First-principles data

Calculations on SrGa2N2 (space group R-3m) with hybrid DFT (HSE06) yield a theoretical least direct gap of 1.77 eV and a theoretical band gap with spin-orbit coupling of 1.77 eV. With HSE06, of the electrons alone, at long wavelengths, we obtain for Nb2Ti2Zn2CaO12 (space group R-3, rhombohedral) a birefringence of 0.300 and a refractive index of 2.087. Calculations on Mn4CaO5 (001) (space group I4/m, tetragonal) with r²SCAN+U yield an ionization energy of 3.88 eV. With r²SCAN+U, we obtain for lithium nickel phosphate (001) (space group Imma, orthorhombic) a surface energy of 0.92 J/m2. Calculations on Rb4Cs14O7 (01-11) (space group P-3, trigonal) with DFT (r2SCAN) (remark: perhaps lowered by a distortion) yield a surface energy of 0.13 J/m2. Calculations on Zr7I6Br8 (space group R3) (temperature: 900, bands: hse06, carriers: holes, doping: 19) with AMSET without the carriers' screening of phonons (r²SCAN's bands fitted to HSE06's, with spin-orbit coupling) yield a mobility of holes at 900 K by AMSET of 169 cm²/(V s), a mobility of holes at 900 K by AMSET along the second-best axis of 253 cm²/(V s), a share of polar phonons in the pure crystal's scattering of holes at 900 K of 65 %, a rate at which polar phonons scatter holes in the pure crystal at 900 K of 9.6 per ps, a mobility with 10¹⁹ holes per cm³ at 900 K by AMSET of 58 cm²/(V s) and a conductivity with 10¹⁹ holes per cm³ at 900 K by AMSET of 93 S/cm. Calculations on Be4HgTeSe3 (space group P3m1, trigonal) (temperature: 300) with Boltzmann equation in PET-MAD, on a structure that the potential relaxed and DFT didn't yield a mean lattice thermal conductivity at 300 K by the Boltzmann equation in a learned potential of 14.52 W/(m K), a lattice thermal conductivity in its best direction at 300 K by the Boltzmann equation in a learned potential of 19.84 W/(m K), a lattice thermal conductivity in its worst direction at 300 K by the Boltzmann equation in a learned potential of 3.89 W/(m K), a ratio of the best direction's lattice thermal conductivity to the worst's at 300 K by the Boltzmann equation in a learned potential of 5.10, a mean lattice thermal conductivity with one isotope of each element at 300 K by the Boltzmann equation in a learned potential of 17.49 W/(m K) and a mean width of the phonons, as a share of their frequency, at 300 K by the Boltzmann equation in a learned potential of 0.51 %. With DFT (r2SCAN), we obtain for BiSn2Rh3 (space group P-62m, hexagonal) a net magnetic moment of 0.00 μB/atom. With hybrid DFT (HSE06), we obtain for PtCoNaO4 (space group Pnma, orthorhombic) a theoretical band gap of 2.68 eV. Measurements on Ag (Fm-3m) find a density of 10.49 g/cm³ (cubic) and a cohesive energy of 2.95 eV per atom (0 K). With DFT (r2SCAN), we obtain for Ag (space group Fm-3m) a density of 10.36 g/cm³, an energy above competing phases of 2 meV/atom, a cohesive energy of 2.87 eV/atom and a states at Fermi level of 0.26 per eV per atom. Calculations on SnBaTl2Se4 (space group P-421c, tetragonal) (temperature: 300) with r²SCAN+rVV10 yield a lattice thermal conductivity in its best direction at 300 K by the Boltzmann equation in r2SCAN of 0.30 W/(m K), a mean lattice thermal conductivity with one isotope of each element at 300 K by the Boltzmann equation in r2SCAN of 0.29 W/(m K), a share of the heat-carrying phonons' scattering that is by four-phonon collisions at 300 K by the Boltzmann equation in r2SCAN of 23.6 %, a free path beyond which half of the heat is carried at 300 K by the Boltzmann equation in r2SCAN of 1.1 nm, a lattice thermal conductivity along a at 300 K by the Boltzmann equation in r2SCAN of 0.29 W/(m K) and a lattice thermal conductivity along b at 300 K by the Boltzmann equation in r2SCAN of 0.29 W/(m K). With r²SCAN+U, we obtain for CuCsF3 (space group I4/mcm, tetragonal) a net magnetic moment of 0.00 μB/atom. Calculations on ULiF6 (space group R-3, rhombohedral) with r²SCAN+U (remark: the magnetic order is undecided) yield a net magnetic moment of 0.12 μB/atom. With r²SCAN+U, we obtain for CuLuO2 (space group R-3m, rhombohedral) a density of 7.74 g/cm³ and an energy above competing phases of 24 meV/atom. With hybrid DFT (HSE06), we obtain for GaMgBaLiGeN4 (space group P2/m, monoclinic) a theoretical least direct gap of 2.48 eV. Calculations on BaB3N3F2 (space group P-3, trigonal) with r²SCAN+rVV10 yield a density of 3.66 g/cm³, an energy above competing phases of 38 meV/atom and a cohesive energy of 6.43 eV/atom. With DFT (r2SCAN), we obtain for NbSc2N3 (space group I4/mmm, tetragonal) a density of 5.65 g/cm³, an energy above competing phases of 102 meV/atom, a cohesive energy of 6.68 eV/atom and a states at Fermi level of 0.27 per eV per atom. When Y2W3O12 (Pbcn) is measured, the formation enthalpy is -4740 kJ/mol. Calculations on yttrium tungstate (space group C2/c, monoclinic) with r²SCAN0 yield a formation energy of -2.77 eV/atom. With hybrid DFT (HSE06), we obtain for LaNa6Sb3 (space group R-3m, rhombohedral) a theoretical least direct gap of 1.15 eV, a density of 3.92 g/cm³ and an energy above competing phases of 56 meV/atom. With phonons alone in r²SCAN, at 300 K, we obtain for Al4CuNi (space group P4/mmm, tetragonal) (spin-orbit: if heavy) a phonon-limited resistivity at 300 K in r2SCAN, with any correction for spin-orbit coupling of 5.05 μΩ cm and a mean free path of electrons at 300 K in r2SCAN, with any correction for spin-orbit coupling of 17.4 nm. With r²SCAN-L, we obtain for Be2PH (space group Cmcm) (element: P) a mean shielding of ³¹P of 840 ppm and a spread of ³¹P's shielding between its sites of 0 ppm. Experiment gives BaO (Fm-3m) a cohesive energy of 983 kJ/mol (298.15 K, enthalpy of atomisation at 298 K). Experiment gives BaO (rock salt, Fm-3m) a density of 5.992 g/cm³ (298 K, X-ray density). With DFT (r2SCAN), we obtain for baria (space group P4/nmm, tetragonal) a density of 6.21 g/cm³, an energy above competing phases of 110 meV/atom and a cohesive energy of 5.09 eV/atom. With hybrid DFT (HSE06), we obtain for Al2Cd3MgNa2Te8 (space group P1, triclinic) a theoretical least direct gap of 2.24 eV and an energy above competing phases of 25 meV/atom. Calculations on MgTiB2O6 (space group R-3, rhombohedral) with r²SCAN+U yield a shear modulus of 96 GPa and a Young's modulus of 239 GPa.